Computed values

With r2SCAN+D3(BJ)-ATM, we obtain for Ba substituting for Th in ThSbTe in P4/nmm (1 in 8) (remark: doubtful) a density of states within about 0.4 eV of the Fermi level of 0.334 states/eV per atom. Calculations on a Si dopant on a Ga site in In3GaO6 in R3 (1 out of 4) with DFT-PBE yield a lattice constant a of 5.447 Å, a lattice constant c of 14.43 Å, a mean distance from the doped site to its 6 nearest neighbours of 1.867 Å and a change in volume per atom of -0.427 %.